{"formula": "normal spinel Mg2SnO4", "xc": "DFT-HSE06", "calculated minimum direct band gap [eV]": 3.83, "calculated band gap with SOC [eV]": 3.82, "ρ [g/cc]": 4.89, "decomposition energy ΔE_d (compound minus competing phases) [meV/atom]": 40, "expt.": "density = 4.864 g/cm³ (spinel, X-ray density)"}
{"formula": "AgGaSi2P4", "sg": "I-4, no. 82", "xc": "an optimally tuned hybrid with spin-orbit coupling", "calculated band gap E_g [eV]": 1.8}